| Formula | Space group | System | Theory | Remark | Highest zone-center phonon frequency [cm-1] |
|---|---|---|---|---|---|
| Al5Sb4Bi | No. 119 | - | GGA-PBE | without LO-TO splitting | 323 |
| MgZnO2 | P-4m2 | -1% biaxial strain in the (001) plane | LDA | without LO-TO splitting | 561 |